Computed values

With transition-state theory on PBE0-D3(BJ), we obtain for the gas-phase reaction GeH3(NCO) → GeH2 + HNCO (remark: not checked against measurements) a log10 of the high-pressure-limit unimolecular rate constant k∞ in s⁻¹ at 200 °C of -12.9, a log10 of the high-pressure-limit unimolecular rate constant k∞ in s⁻¹ at 300 °C of -8.2 and a log10 of the high-pressure-limit unimolecular rate constant k∞ in s⁻¹ at 400 °C of -5.0.

Calculations on the gas-phase reaction PH2(OEt) → PH + EtOH with transition-state theory on ωB97M-V//PBE0-D3(BJ) (remark: not checked against measurements; the products need a change of spin) yield a log10 of the high-pressure-limit unimolecular rate constant k∞ in s⁻¹ at 200 °C of -16.0, a log10 of the high-pressure-limit unimolecular rate constant k∞ in s⁻¹ at 300 °C of -10.7 and a log10 of the high-pressure-limit unimolecular rate constant k∞ in s⁻¹ at 400 °C of -7.1.

Calculations on the gas-phase reaction SiH3(NHiPr) → SiH2 + iPrNH2 with transition-state theory on PBE0-D3(BJ) (remark: not checked against measurements; the saddle lies below the separated products) yield a log10 of the high-pressure-limit unimolecular rate constant k∞ in s⁻¹ at 200 °C of -17.2, a log10 of the high-pressure-limit unimolecular rate constant k∞ in s⁻¹ at 300 °C of -11.9 and a log10 of the high-pressure-limit unimolecular rate constant k∞ in s⁻¹ at 400 °C of -8.1.

Calculations on the gas-phase reaction Sn(iBu)Cl3 → SnHCl3 + Me2C=CH2 with transition-state theory on r2SCAN-D4//PBE0-D3(BJ) (remark: not checked against measurements) yield a log10 of the high-pressure-limit unimolecular rate constant k∞ in s⁻¹ at 200 °C of -14.3, a log10 of the high-pressure-limit unimolecular rate constant k∞ in s⁻¹ at 300 °C of -9.5 and a log10 of the high-pressure-limit unimolecular rate constant k∞ in s⁻¹ at 400 °C of -6.1.